Relaxed structures from a DFT study of one NH3 molecule in borosilicate glass with four B to 15 Si (modelled as Si30B8O72)

They can include metastable forms, forms that only their symmetry keeps from distorting, and reference structures, such as a clean host or a free molecule. Many lattices were held, and may come from another functional. Learned potentials proposed many of the starting structures, and made any amorphous part.

A cell of the film with one added NH3 (8 B, 3 H, 1 N, 72 O and 30 Si atoms), relaxed in r2SCAN+rVV10:
114
Lattice="11.5515 0.1572 -0.0974 0.1577 11.8172 0.1142 -0.0971 0.1138 11.9483" pbc="T T T"
O 3.385 4.466 0.182
B 3.5 5.822 0.246
Si 1.029 6.878 0.293
Si 0.198 3.906 0.365
B 1.587 10.551 0.416
Si 8.744 11.098 0.435
O 7.396 10.234 0.492
O 0.278 10.861 0.617
O 7.097 4.627 0.68
O 2.531 6.585 0.843
O 8.307 0.78 0.896
O 4.885 9.683 0.901
O 2.274 9.821 1.343
O 0.129 7.592 1.44
O 9.784 10.388 1.458
B 11.087 10.748 1.631
Si 3.741 10.106 1.94
O 0.343 3.856 1.976
Si 6.887 4.213 2.224
O 3.828 11.712 2.215
Si 7.661 1.209 2.318
O 6.148 0.66 2.414
O 7.632 2.798 2.502
O 5.299 4.139 2.527
O 9.832 6.596 2.886
Si 11.301 7.262 2.856
O 11.62 10.897 2.877
Si 4.704 0.603 3.129
O 2.706 4.186 3.14
O 7.576 5.311 3.154
Si 1.114 4.427 3.31
O 0.867 6.032 3.4
O 3.957 9.347 3.358
O 8.592 0.523 3.454
O 4.138 2.029 3.554
Si 4.154 3.644 3.56
Si 8.974 5.647 3.887
O 11.297 8.502 3.888
H 10.514 1.812 4.182
O 9.773 4.306 4.242
Si 11.205 10.066 4.213
O 4.981 11.467 4.548
O 0.581 3.734 4.65
O 9.725 10.495 4.719
B 8.932 11.606 4.7
Si 4.372 9.98 4.802
O 4.528 4.133 5.043
N 10.57 2.161 5.141
B 10.802 3.787 5.109
O 8.58 6.478 5.223
O 5.529 9.097 5.482
O 0.687 10.336 5.459
H 11.361 1.704 5.605
H 9.703 1.908 5.622
O 8.226 0.258 5.75
O 3.035 10.088 5.711
B 1.895 10.829 5.826
O 1.749 0.293 6.228
O 6.647 4.979 6.301
Si 5.339 4.076 6.43
O 10.673 4.191 6.476
Si 7.736 6.137 6.561
O 5.85 2.572 6.763
Si 6.315 8.899 6.885
O 6.926 7.436 7.014
O 7.575 9.9 7.058
O 4.218 0.551 7.156
Si 8.086 11.397 7.317
Si 2.673 0.972 7.381
O 2.518 2.577 7.354
O 4.309 4.527 7.596
O 1.721 5.065 7.556
Si 10.281 5.064 7.743
O 8.77 5.647 7.695
Si 5.49 1.357 7.754
O 6.755 0.402 7.924
O 11.266 6.361 7.933
Si 2.836 4.019 8.041
B 1.071 6.169 8.03
O 5.193 9.142 8.02
O 9.382 11.537 8.269
O 1.797 7.227 8.498
O 2.199 0.407 8.812
O 1.21 9.791 9.047
O 10.412 4.167 9.095
O 5.079 1.878 9.224
O 5.413 7.012 9.506
Si 4.934 8.566 9.5
Si 9.717 0.334 9.578
O 11.319 0.278 9.599
O 2.76 3.928 9.649
Si 1.836 8.397 9.6
Si 1.368 11.257 9.739
O 9.309 1.876 9.77
O 3.388 8.701 9.918
Si 9.54 3.411 10.22
O 8.072 4.059 10.319
O 5.621 4.852 10.392
B 5.172 6.128 10.504
O 5.859 9.414 10.5
Si 5.061 1.597 10.818
O 1.035 7.96 10.945
O 9.2 11.288 10.875
Si 2.735 3.403 11.173
Si 6.741 4.03 11.206
O 2.066 11.051 11.193
O 5.463 11.879 11.305
O 3.622 2.075 11.372
O 6.221 2.518 11.473
O 1.225 3.073 11.623
O 4.445 6.575 11.589
O 10.249 3.574 11.678
O 0.268 5.567 11.811
Si 5.833 10.378 11.776

A cell of the film with one added NH3 (8 B, 3 H, 1 N, 72 O and 30 Si atoms), relaxed in r2SCAN+rVV10:
114
Lattice="11.5515 0.1572 -0.0974 0.1577 11.8172 0.1142 -0.0971 0.1138 11.9483" pbc="T T T"
O 3.424 4.382 0.181
B 3.497 5.74 0.243
Si 0.16 3.927 0.373
Si 1.078 6.853 0.384
O 7.482 10.249 0.389
B 1.669 10.471 0.375
Si 8.806 11.155 0.412
O 0.353 10.758 0.584
O 6.969 4.663 0.666
O 8.3 0.817 0.884
O 2.556 6.461 0.943
O 5.009 9.696 0.953
O 2.384 9.789 1.321
O 9.831 10.453 1.461
O 0.197 7.528 1.572
B 11.164 10.7 1.608
O 0.232 3.89 1.994
Si 3.827 10.094 1.956
Si 6.785 4.226 2.208
Si 7.703 1.25 2.328
O 3.89 11.695 2.265
O 6.21 0.652 2.489
O 7.582 2.844 2.469
O 5.204 4.14 2.566
O 9.75 6.624 2.888
Si 11.244 7.231 2.943
O 0.184 10.617 2.943
O 7.474 5.335 3.137
Si 4.762 0.578 3.188
O 2.587 4.062 3.215
Si 1.002 4.332 3.348
O 8.706 0.633 3.432
O 4.033 9.306 3.365
O 4.174 1.995 3.637
Si 4.086 3.605 3.613
O 0.729 5.938 3.608
Si 8.835 5.729 3.884
O 11.227 8.468 3.982
Si 11.265 10.071 4.224
O 9.689 4.422 4.313
O 5.042 11.416 4.588
O 0.388 3.582 4.654
O 9.855 10.647 4.75
B 9.071 11.776 4.708
Si 4.474 9.913 4.812
B 10.727 4.052 5.141
O 4.399 4.169 5.08
O 8.434 6.564 5.202
H 1.24 6.596 5.45
O 0.829 10.181 5.45
O 5.632 9.021 5.485
O 8.339 0.418 5.74
O 3.148 9.95 5.75
B 2.021 10.738 5.805
O 1.902 0.211 6.129
O 6.377 5.284 6.317
N 1.479 7.084 6.321
H 2.492 7.221 6.33
H 1.054 8.015 6.273
O 10.57 4.007 6.487
Si 5.206 4.21 6.479
Si 7.654 6.224 6.588
O 5.856 2.769 6.826
Si 6.392 8.998 6.924
O 7.544 10.113 7.027
O 4.331 0.634 7.103
O 7.135 7.61 7.185
Si 2.748 0.906 7.332
Si 8.159 11.571 7.295
O 2.486 2.494 7.396
O 1.552 4.937 7.512
O 4.14 4.579 7.632
O 8.664 5.497 7.6
O 11.134 6.382 7.581
Si 10.224 5.058 7.692
B 1.02 6.259 7.667
Si 5.543 1.49 7.756
O 6.88 0.635 7.918
O 5.212 9.191 8.011
Si 2.686 3.973 8.059
O 9.446 11.574 8.265
O 2.311 0.183 8.705
O 1.616 7.004 8.747
O 10.38 4.287 9.111
O 1.126 9.669 9.07
O 5.063 1.909 9.237
O 5.381 7.006 9.448
Si 9.822 0.382 9.549
Si 4.908 8.565 9.467
O 11.425 0.296 9.552
O 9.419 1.928 9.722
O 2.651 3.863 9.669
Si 1.783 8.29 9.656
Si 1.415 11.154 9.688
O 3.352 8.661 9.824
Si 9.528 3.459 10.203
O 8.026 4.016 10.337
O 5.592 4.843 10.326
B 5.114 6.109 10.427
O 5.821 9.378 10.507
Si 5.024 1.58 10.818
O 9.317 11.373 10.88
O 1.111 8.019 11.12
O 2.127 10.966 11.142
Si 2.691 3.344 11.187
Si 6.675 4.028 11.195
O 5.479 11.866 11.283
O 3.556 1.995 11.355
O 6.138 2.531 11.511
O 4.354 6.54 11.5
O 1.195 3.058 11.712
O 10.212 3.631 11.67
O 0.275 5.584 11.84
Si 5.886 10.374 11.755

A cell of the film with one added NH3 (8 B, 3 H, 1 N, 72 O and 30 Si atoms), relaxed in r2SCAN+rVV10:
114
Lattice="11.5515 0.1572 -0.0974 0.1577 11.8172 0.1142 -0.0971 0.1138 11.9483" pbc="T T T"
Si 1.011 6.822 0.271
Si 0.185 3.932 0.374
O 3.651 4.384 0.357
B 3.631 5.823 0.378
O 7.445 10.112 0.377
B 1.638 10.473 0.376
Si 8.777 11.014 0.378
O 0.304 10.686 0.538
O 6.888 4.675 0.728
O 8.27 0.684 0.827
O 2.42 6.394 0.89
O 4.968 9.624 0.987
H 5.682 6.103 1.206
H 4.733 7.457 1.29
O 2.354 9.801 1.332
N 4.737 6.44 1.415
O 9.802 10.33 1.432
O 0.131 7.539 1.452
B 11.122 10.651 1.573
O 0.269 3.939 1.995
Si 3.789 10.092 1.986
Si 7.741 1.188 2.27
Si 6.883 4.121 2.253
O 3.908 11.682 2.268
O 7.783 2.794 2.365
H 4.521 6.243 2.393
O 6.192 0.769 2.455
O 5.345 3.957 2.73
O 9.798 6.632 2.893
Si 11.293 7.266 2.873
O 0.138 10.685 2.89
O 7.557 5.274 3.138
Si 4.78 0.564 3.193
O 2.672 4.099 3.187
Si 1.087 4.417 3.314
O 8.698 0.527 3.378
O 3.996 9.291 3.389
O 0.817 6.012 3.51
O 4.093 1.913 3.713
Si 4.1 3.522 3.678
Si 8.91 5.719 3.883
O 11.269 8.517 3.888
Si 11.317 10.099 4.186
O 9.773 4.423 4.319
O 5.168 11.357 4.537
O 0.503 3.684 4.654
B 9.111 11.755 4.692
Si 4.503 9.901 4.827
O 9.92 10.655 4.782
B 10.833 4.096 5.131
O 4.357 4.085 5.154
O 8.456 6.532 5.199
O 0.928 10.25 5.333
O 5.654 8.972 5.468
O 8.393 0.463 5.707
O 3.228 10.079 5.796
B 2.062 10.81 5.805
O 1.863 0.269 6.189
O 6.321 5.332 6.283
O 10.664 4.027 6.482
Si 5.186 4.231 6.527
Si 7.645 6.205 6.567
O 5.887 2.832 6.947
Si 6.471 9.004 6.882
O 7.638 10.109 6.906
O 4.295 0.722 7.089
O 7.203 7.613 7.178
Si 8.19 11.581 7.241
Si 2.717 0.969 7.377
O 2.454 2.561 7.488
O 8.611 5.382 7.561
O 4.117 4.636 7.667
Si 10.153 4.932 7.727
O 6.855 0.587 7.845
Si 5.543 1.49 7.777
O 1.509 4.965 7.794
O 11.046 6.296 7.838
O 5.345 9.308 7.995
B 0.855 6.126 8.078
Si 2.724 3.997 8.2
O 9.447 11.601 8.252
O 1.533 7.238 8.461
O 2.285 0.264 8.761
O 10.311 4.09 9.092
O 1.015 9.795 9.104
O 5.079 1.826 9.283
O 5.302 7.023 9.262
Si 4.872 8.589 9.357
Si 1.735 8.403 9.547
Si 9.762 0.352 9.581
O 11.374 0.414 9.62
O 3.299 8.791 9.593
Si 1.364 11.256 9.732
O 2.807 3.902 9.798
O 9.215 1.843 9.853
B 4.933 6.12 10.226
Si 9.484 3.372 10.281
O 5.621 4.937 10.325
O 8.06 4.096 10.456
O 5.703 9.306 10.539
O 9.289 11.218 10.841
Si 5.055 1.561 10.874
O 1.094 7.954 10.972
O 3.928 6.497 11.054
Si 6.647 4.087 11.212
O 2.11 11.017 11.168
Si 2.841 3.422 11.343
O 5.503 11.841 11.362
O 3.616 2.001 11.45
O 6.175 2.56 11.492
O 10.287 3.5 11.685
O 0.135 5.574 11.747
O 1.313 3.151 11.782
Si 5.84 10.313 11.768

A cell of the film with one added NH3 (8 B, 3 H, 1 N, 72 O and 30 Si atoms), relaxed in r2SCAN+rVV10:
114
Lattice="11.5515 0.1572 -0.0974 0.1577 11.8172 0.1142 -0.0971 0.1138 11.9483" pbc="T T T"
O 3.361 4.393 0.195
B 3.434 5.752 0.251
Si 0.089 3.949 0.395
Si 1.018 6.872 0.402
O 7.431 10.265 0.374
B 1.618 10.484 0.38
Si 8.754 11.171 0.411
O 0.302 10.768 0.59
O 6.887 4.681 0.673
O 8.241 0.832 0.885
O 2.498 6.475 0.953
O 4.966 9.711 0.976
O 2.336 9.8 1.322
O 9.776 10.47 1.464
O 0.143 7.55 1.593
B 11.11 10.71 1.613
O 0.157 3.907 2.016
Si 3.774 10.106 1.969
Si 6.718 4.242 2.216
Si 7.643 1.264 2.329
O 3.831 11.708 2.279
O 6.154 0.656 2.495
O 7.512 2.857 2.469
O 5.14 4.165 2.589
O 9.693 6.649 2.908
O 0.129 10.625 2.948
Si 11.188 7.25 2.964
O 7.42 5.35 3.135
Si 4.707 0.589 3.2
O 2.519 4.062 3.224
O 8.651 0.653 3.433
Si 0.937 4.345 3.366
O 3.974 9.316 3.378
O 4.127 2.009 3.648
Si 4.021 3.618 3.628
O 0.673 5.953 3.624
Si 8.772 5.749 3.894
O 11.176 8.485 4.004
Si 11.21 10.09 4.235
O 9.63 4.446 4.326
O 4.987 11.427 4.6
O 0.325 3.6 4.675
B 9.016 11.799 4.711
Si 4.417 9.924 4.824
O 9.798 10.668 4.754
O 4.318 4.184 5.099
B 10.662 4.07 5.159
O 8.353 6.581 5.209
H 1.167 6.605 5.466
O 5.575 9.033 5.499
O 0.771 10.21 5.46
O 8.289 0.449 5.742
O 3.09 9.964 5.76
B 1.968 10.758 5.813
O 1.857 0.233 6.133
O 6.257 5.37 6.337
N 1.401 7.092 6.339
H 0.985 8.026 6.286
H 2.415 7.218 6.359
O 10.495 4.017 6.503
Si 5.115 4.265 6.501
Si 7.574 6.259 6.598
O 5.796 2.844 6.868
Si 6.335 9.03 6.94
O 7.458 10.172 7.044
O 4.285 0.69 7.102
O 7.113 7.662 7.206
Si 2.697 0.93 7.339
Si 8.101 11.618 7.302
O 2.407 2.513 7.415
O 1.442 4.946 7.542
O 4.033 4.622 7.642
O 8.569 5.491 7.595
O 11.035 6.405 7.582
Si 10.135 5.074 7.699
B 0.922 6.274 7.683
Si 5.489 1.544 7.771
O 6.838 0.706 7.921
O 5.147 9.204 8.022
Si 2.592 3.993 8.078
O 9.39 11.604 8.27
O 2.272 0.187 8.707
O 1.515 7.019 8.764
O 10.297 4.318 9.126
O 1.061 9.687 9.084
O 4.996 1.931 9.257
O 5.317 7.014 9.45
O 11.38 0.326 9.547
Si 4.84 8.571 9.474
Si 9.775 0.406 9.553
O 9.37 1.948 9.737
O 2.57 3.878 9.688
Si 1.708 8.303 9.668
Si 1.365 11.173 9.692
O 3.281 8.659 9.824
Si 9.458 3.479 10.22
O 5.52 4.848 10.326
O 7.949 4.017 10.353
B 5.046 6.115 10.428
O 5.745 9.384 10.52
Si 4.948 1.592 10.835
O 9.279 11.39 10.884
O 1.046 8.04 11.139
O 2.075 10.985 11.147
Si 2.617 3.357 11.204
Si 6.597 4.036 11.207
O 5.406 11.876 11.291
O 3.478 2.004 11.367
O 6.058 2.543 11.536
O 4.288 6.549 11.501
O 1.123 3.076 11.737
O 10.14 3.66 11.686
Si 5.826 10.387 11.762
O 0.209 5.605 11.863

A cell of the film with one added NH3 (8 B, 3 H, 1 N, 72 O and 30 Si atoms), relaxed in r2SCAN+rVV10:
114
Lattice="11.5515 0.1572 -0.0974 0.1577 11.8172 0.1142 -0.0971 0.1138 11.9483" pbc="T T T"
O 3.523 4.306 0.227
B 3.516 5.67 0.191
Si 0.213 3.798 0.347
Si 1.092 6.742 0.29
O 7.526 10.143 0.39
Si 8.869 11.031 0.437
B 1.637 10.505 0.483
O 6.881 4.749 0.642
O 8.353 0.724 0.829
O 0.361 10.84 0.779
O 2.564 6.38 0.877
O 5.023 9.708 0.975
O 2.395 9.751 1.342
O 0.185 7.433 1.436
O 9.844 10.351 1.532
B 11.166 10.639 1.8
O 0.269 3.756 1.959
Si 3.83 10.069 1.985
Si 7.728 1.252 2.228
Si 6.793 4.218 2.166
O 7.647 2.855 2.274
O 3.892 11.669 2.307
O 6.215 0.693 2.368
O 5.239 4.066 2.586
O 9.794 6.517 2.811
Si 11.294 7.148 2.845
O 7.491 5.288 3.137
O 0.146 10.457 3.121
Si 4.829 0.539 3.173
O 2.623 3.941 3.173
Si 1.048 4.26 3.292
O 8.667 0.73 3.419
O 4.065 9.27 3.38
O 0.793 5.855 3.453
Si 4.116 3.532 3.623
O 4.246 1.929 3.708
Si 8.882 5.665 3.834
O 11.266 8.343 3.891
O 9.707 4.345 4.287
Si 11.212 9.879 4.479
O 5.23 11.345 4.53
O 0.427 3.547 4.621
O 9.803 10.709 4.684
B 9.094 11.857 4.672
Si 4.552 9.888 4.805
B 10.767 4.006 5.091
O 4.391 4.136 5.084
O 8.508 6.506 5.173
O 0.954 10.202 5.437
O 5.694 8.959 5.471
O 8.449 0.541 5.748
O 3.281 10.052 5.78
B 2.101 10.767 5.812
H 9.704 8.557 6.113
O 1.927 0.236 6.192
N 10.633 8.972 6.211
O 6.324 5.368 6.287
O 10.625 3.982 6.449
Si 5.197 4.243 6.47
Si 7.67 6.205 6.539
H 11.26 8.224 6.507
O 5.895 2.836 6.873
Si 6.495 9.006 6.878
O 7.628 10.152 6.898
H 10.588 9.642 6.982
O 4.356 0.689 7.13
O 7.307 7.644 7.143
Si 8.213 11.614 7.241
Si 2.769 0.915 7.385
O 2.482 2.508 7.452
O 8.621 5.383 7.549
O 4.118 4.614 7.617
O 1.52 4.927 7.735
Si 10.153 4.901 7.691
Si 5.59 1.522 7.763
O 11.068 6.264 7.779
O 6.917 0.643 7.876
B 0.879 6.082 8.04
O 5.373 9.227 8.013
Si 2.736 3.951 8.133
O 9.465 11.509 8.269
O 1.543 7.205 8.432
O 2.342 0.219 8.785
O 10.33 4.078 9.063
O 1.091 9.741 9.12
O 5.15 1.911 9.264
O 5.4 6.987 9.364
Si 4.95 8.553 9.412
Si 9.802 0.303 9.582
O 11.412 0.367 9.564
Si 1.79 8.339 9.554
O 2.763 3.848 9.735
O 3.364 8.659 9.652
O 9.254 1.804 9.79
Si 1.407 11.219 9.755
Si 9.496 3.331 10.232
O 5.628 4.821 10.245
B 5.11 6.073 10.325
O 8.067 4.037 10.403
O 5.787 9.311 10.546
Si 5.119 1.544 10.837
O 9.395 11.204 10.894
O 1.152 7.835 10.959
Si 2.784 3.266 11.237
Si 6.677 4.05 11.196
O 2.062 10.993 11.22
O 5.603 11.831 11.268
O 3.64 1.914 11.378
O 4.288 6.485 11.354
O 6.188 2.542 11.535
O 10.279 3.474 11.642
O 1.279 2.954 11.705
O 0.317 5.446 11.764
Si 5.925 10.326 11.776

A cell of the film with one added NH3 (8 B, 3 H, 1 N, 72 O and 30 Si atoms), relaxed in r2SCAN+rVV10:
114
Lattice="11.9836 0.0909 0.2505 0.0905 11.5842 0.0179 0.25 0.0179 11.8101" pbc="T T T"
Si 0.69 1.574 0.219
O 10.272 5.878 0.241
Si 3.287 8.221 0.15
Si 0.984 10.161 0.213
O 11.072 1.84 0.341
Si 10.079 10.113 0.324
O 8.922 2.74 0.494
O 6.614 8.047 0.522
O 1.074 0.093 0.736
O 2.209 9.288 0.731
O 11.516 9.7 0.965
B 10.092 2.389 1.115
O 1.295 2.683 1.2
Si 8.034 8.138 1.205
O 3.606 7.198 1.37
O 9.288 11.109 1.354
B 9.803 6.09 1.495
O 8.608 6.721 1.726
O 10.31 2.604 2.436
O 3.532 2.911 2.514
O 10.545 5.612 2.514
O 7.959 9.134 2.493
Si 1.914 2.971 2.646
Si 8.731 10.519 2.786
Si 3.676 7.374 2.971
O 5.89 3.912 3.066
O 1.472 4.47 3.078
O 5.47 1.307 3.357
O 3.374 8.909 3.37
Si 4.823 2.766 3.463
O 5.141 6.958 3.532
O 7.738 11.556 3.492
O 1.408 1.892 3.733
O 8.097 3.319 3.653
B 7.089 4.23 3.661
O 2.528 6.499 3.683
O 9.977 10.22 3.736
Si 9.678 3.052 3.855
B 10.69 5.548 3.864
B 2.131 5.245 3.997
O 0.342 11.123 3.998
O 5.407 10.384 4.095
Si 6.209 0.143 4.17
O 7.209 5.433 4.297
O 2.972 11.36 4.258
Si 3.86 10.018 4.411
Si 1.452 0.483 4.5
O 10.415 4.358 4.484
O 11.164 6.621 4.558
O 9.944 1.798 4.82
Si 5.955 6.358 4.793
Si 11.033 10.506 4.903
O 4.4 2.982 5.011
O 2.442 4.715 5.223
O 11.475 9.086 5.532
O 4.947 5.479 5.701
O 6.564 7.53 5.709
O 6.405 0.475 5.759
Si 3.876 4.276 5.83
Si 10.793 7.634 5.755
O 9.186 7.798 5.779
O 3.739 9.442 5.924
B 9.829 1.135 6.001
O 1.22 0.706 6.078
O 10.353 11.421 6.079
Si 7.804 8.191 6.496
O 7.61 9.798 6.45
Si 6.745 11.035 7.018
O 9.295 1.76 7.089
O 11.357 7.062 7.148
O 3.712 3.816 7.339
Si 3.897 9.853 7.482
Si 1.482 0.429 7.637
O 5.375 10.508 7.709
O 2.776 10.951 7.859
O 7.855 7.747 8.042
O 7.471 0.211 8.177
O 7.13 2.831 8.188
Si 8.236 1.641 8.293
O 1.888 1.863 8.251
O 1.518 7.284 8.405
O 3.779 8.562 8.427
Si 11.902 7.47 8.605
O 12.197 11.521 8.587
O 6.887 5.399 8.679
O 3.708 5.941 8.831
Si 3.696 4.341 8.856
O 11.462 8.995 8.947
Si 2.966 7.34 9.112
Si 6.592 3.925 9.269
Si 7.389 6.816 9.283
B 1.929 2.443 9.481
O 2.425 3.709 9.634
O 5.024 3.763 9.575
O 8.959 1.783 9.745
O 11.282 6.423 9.65
Si 11.85 10.383 9.677
H 6.351 10.225 9.779
O 6.224 7.55 10.093
O 9.928 4.205 10.172
O 8.694 6.558 10.218
H 7.864 9.773 10.277
O 1.171 10.124 10.389
O 1.507 1.72 10.541
Si 10.087 5.791 10.506
N 6.895 9.893 10.582
Si 8.903 3.077 10.74
O 7.393 3.673 10.659
O 2.829 7.486 10.711
O 10.593 10.771 10.66
B 6.171 8.512 11.163
H 6.878 10.637 11.284
O 4.854 8.992 11.458
O 9.386 8.822 11.982

A cell of the film with one added NH3 (8 B, 3 H, 1 N, 72 O and 30 Si atoms), relaxed in r2SCAN+rVV10:
114
Lattice="11.9836 0.0909 0.2505 0.0905 11.5842 0.0179 0.25 0.0179 11.8101" pbc="T T T"
Si 1.074 10.332 0.092
Si 0.608 1.708 0.183
Si 3.263 8.218 0.167
Si 10.111 10.275 0.24
O 10.343 5.816 0.292
O 10.989 1.82 0.484
O 6.856 7.771 0.523
O 1.194 0.254 0.607
O 8.852 2.745 0.609
O 2.299 9.441 0.615
O 11.593 9.894 0.872
O 1.244 2.83 1.137
Si 8.243 8.193 1.211
B 9.98 2.324 1.258
H 0.414 6.554 1.331
H 11.601 8.092 1.348
O 9.326 11.24 1.296
O 3.339 7.178 1.414
B 10.239 6.278 1.636
O 9.042 7.016 1.915
N 11.588 7.205 1.864
O 7.879 9.308 2.338
O 3.494 2.911 2.47
O 10.143 2.383 2.599
Si 1.881 3.018 2.598
O 10.39 5.222 2.603
Si 8.712 10.639 2.701
H 11.708 7.416 2.86
O 5.833 3.938 3.042
Si 3.543 7.422 3.008
O 1.482 4.526 3.072
O 3.326 8.989 3.309
O 5.426 1.332 3.39
Si 4.773 2.784 3.442
O 5.018 6.985 3.52
O 7.722 11.642 3.451
O 1.335 1.901 3.626
O 9.955 10.263 3.642
B 7.021 4.245 3.67
O 7.974 3.291 3.795
O 2.376 6.603 3.769
B 10.591 5.298 3.933
Si 9.534 2.913 3.998
B 2.064 5.304 4.039
O 0.341 11.102 3.989
O 5.394 10.423 4.109
Si 6.211 0.181 4.181
O 7.147 5.49 4.228
O 2.958 11.418 4.241
Si 3.838 10.069 4.382
Si 1.421 0.522 4.451
O 11.069 6.44 4.567
O 10.352 4.157 4.662
Si 5.901 6.404 4.755
Si 11.021 10.439 4.828
O 9.706 1.646 4.964
O 4.316 3.026 4.977
O 2.387 4.77 5.252
O 11.465 8.952 5.298
O 4.911 5.515 5.675
O 6.525 7.572 5.671
Si 10.746 7.551 5.702
O 9.152 7.787 5.732
O 6.46 0.484 5.766
Si 3.837 4.318 5.817
O 3.674 9.418 5.861
O 1.208 0.827 6.018
B 9.807 0.957 6.125
O 10.388 11.257 6.093
Si 7.784 8.194 6.473
O 7.615 9.8 6.479
Si 6.737 11.037 7.042
O 11.327 7.094 7.132
O 9.427 1.528 7.302
O 3.708 3.864 7.327
Si 3.864 9.859 7.412
Si 1.482 0.48 7.564
O 5.324 10.513 7.608
O 2.745 10.968 7.755
O 7.876 7.696 8.002
O 7.406 0.194 8.242
O 1.932 1.873 8.24
O 7.244 2.819 8.222
Si 8.267 1.558 8.415
O 1.521 7.219 8.374
O 3.742 8.58 8.383
O 12.193 11.538 8.47
Si 11.899 7.445 8.599
O 6.939 5.384 8.698
Si 3.741 4.357 8.851
O 3.764 5.964 8.88
O 11.52 8.985 8.967
Si 2.963 7.347 9.077
Si 6.652 3.904 9.28
Si 7.508 6.783 9.27
B 1.865 2.52 9.435
O 5.07 3.749 9.534
O 2.46 3.738 9.622
O 11.31 6.377 9.643
Si 11.883 10.43 9.594
O 8.924 1.729 9.892
O 6.344 7.552 10.103
O 9.951 4.148 10.247
O 8.781 6.527 10.224
O 1.238 10.236 10.282
O 1.205 1.926 10.449
Si 10.159 5.735 10.581
O 10.656 10.887 10.573
O 7.398 3.691 10.704
O 2.827 7.555 10.682
Si 8.894 3.059 10.84
B 6.177 8.021 11.37
O 5.022 8.711 11.665
O 9.484 8.939 11.926

A cell of the film with one added NH3 (8 B, 3 H, 1 N, 72 O and 30 Si atoms), relaxed in r2SCAN+rVV10:
114
Lattice="11.9836 0.0909 0.2505 0.0905 11.5842 0.0179 0.25 0.0179 11.8101" pbc="T T T"
Si 1.212 10.335 0.068
Si 0.653 1.705 0.195
H 4.966 5.499 0.188
Si 3.206 8.083 0.215
O 7.056 8.153 0.248
O 1.454 0.309 0.348
O 9.651 8.658 0.341
O 9.028 2.706 0.409
Si 10.29 10.152 0.378
H 6.582 5.51 0.45
N 5.733 6.073 0.548
O 2.441 9.459 0.587
O 11.067 1.551 0.709
O 11.782 10.046 1.027
Si 8.349 8.063 1.134
B 10.086 2.36 1.199
O 1.24 2.803 1.211
O 9.305 11.029 1.333
B 9.98 6.003 1.37
O 3.077 7.098 1.523
H 5.567 6.216 1.55
O 8.718 6.537 1.567
O 10.807 5.773 2.408
O 3.466 2.939 2.55
O 10.208 2.856 2.452
O 8.153 8.947 2.489
Si 1.85 3.005 2.678
Si 8.704 10.446 2.738
O 5.84 3.847 3.013
Si 3.365 7.363 3.094
O 1.428 4.482 3.209
O 5.352 1.24 3.329
O 7.551 11.406 3.278
O 3.142 8.916 3.443
Si 4.768 2.716 3.467
O 4.917 6.951 3.453
B 7.002 4.242 3.638
O 1.331 1.881 3.704
O 8.018 3.358 3.785
B 10.74 5.753 3.77
O 9.884 10.372 3.807
Si 9.63 3.245 3.899
O 2.373 6.495 4.016
Si 6.114 0.053 4.095
O 7.072 5.517 4.121
O 5.266 10.319 4.115
O 0.273 11.156 4.148
B 2.041 5.192 4.206
O 10.28 4.636 4.418
O 2.891 11.38 4.353
O 11.188 6.831 4.473
Si 3.72 10 4.476
Si 1.386 0.537 4.578
Si 5.822 6.394 4.696
O 10.037 2.032 4.87
O 4.418 2.944 5.031
Si 10.9 10.627 5.008
O 2.395 4.571 5.377
O 6.458 0.418 5.647
O 4.878 5.476 5.626
O 6.455 7.557 5.598
O 11.245 9.209 5.691
O 9.1 7.64 5.774
Si 10.715 7.684 5.761
Si 3.897 4.219 5.879
B 9.768 1.345 6.018
O 3.609 9.386 5.974
O 1.217 0.886 6.141
O 10.232 11.616 6.123
O 7.622 9.739 6.343
Si 7.717 8.133 6.431
Si 6.777 10.985 6.926
O 9.14 1.974 7.047
O 11.356 7.059 7.1
O 3.911 3.801 7.414
Si 3.889 9.894 7.495
O 5.376 10.516 7.565
Si 1.498 0.504 7.679
O 2.806 11.04 7.84
O 7.689 7.713 7.981
O 7.548 0.124 8.062
Si 8.16 1.595 8.276
O 6.923 2.654 8.303
O 1.563 7.359 8.304
O 1.929 1.891 8.379
O 7.08 5.251 8.538
Si 11.942 7.47 8.543
O 3.789 8.672 8.538
O 12.213 11.53 8.569
O 3.736 6.03 8.767
Si 3.769 4.434 8.886
O 11.465 8.975 8.922
Si 2.961 7.403 9.105
Si 7.474 6.69 9.204
Si 6.618 3.897 9.29
B 1.794 2.654 9.494
O 2.46 3.841 9.622
O 11.432 6.346 9.573
Si 11.885 10.361 9.639
O 8.945 1.731 9.694
O 5.07 3.977 9.74
O 10.015 4.112 10.034
O 8.853 6.502 10.055
O 6.282 7.154 10.153
O 1.258 10.083 10.28
Si 10.216 5.692 10.382
O 0.983 2.239 10.494
Si 8.979 3.029 10.667
O 7.485 3.7 10.659
O 2.743 7.452 10.713
O 10.694 10.759 10.68
B 6.152 7.549 11.524
O 5 8.352 11.761
O 10.652 5.706 11.935
